Simulation summary

With PBEsol, we obtain for ordered In0.625Al0.375As [Pm] a lattice constant a of 7.253 Å, a lattice constant b of 4.193 Å and a lattice constant c of 13.90 Å.
With HSE06, we obtain for a (1 1 0) slab of Mg8Pt2Bi3 [Cmmm] (15.3-Å-thick slab) a work function of 3.42 eV.